{"formula": "Cu2Sb2S5", "sg": "C2/m", "case": "nanosheet, layer count 1", "xc": "HSE06+D3(BJ)", "density of electronic states g(E) within roughly 0.2 eV on either side of the Fermi level [states/eV per atom]": 0.416}
{"formula": "Mg2TeO5", "sg": "C2/c", "case": "neutral tellurium vacancy, supercell size: 48 atoms", "xc": "r2SCAN+D3(BJ)", "calculated E_gap (HOMO-LUMO) [eV]": 0.663}